Calculated properties

crystal	symmetry	theory	formation energy [eV/atom]
triclinic ScPd₄Au₅ intermetallic	P-1, #2	r2SCAN	-0.4
monoclinic K₂LaAcO₄ (potassium lanthanum actinium oxide)	P2/m, #10	r2SCAN	-2.8
monoclinic Rb₂TlCeSe₄ (rubidium thallium cerium selenide)	P2/m, #10	r²SCAN+rVV10	-1.3
monoclinic Sc₂Pd₂GaAl₃ intermetallic	Cm, #8	r2SCAN	-0.8